With r2SCAN+rVV10, we obtain for the etch step (*Si)2(*SiF)SiF + CF2(g) → (*Si)2SiF-CF2-*SiF (CF2 inserting into the Si-Si dimer bond) on fluorine-passivated Si(100)-2×1 surface with one fluorine atom on each dimer atom (periodic slab with a lateral area of 1.18 nm²) (remark: its k-points omit Γ, so the gap may be too wide) a computed gap of the thin slab with its surface states (before the step) of 1.43 eV, a computed gap of the thin slab with its surface states (at the transition state) of 1.43 eV and a computed gap of the thin slab with its surface states (with the products adsorbed) of 1.51 eV.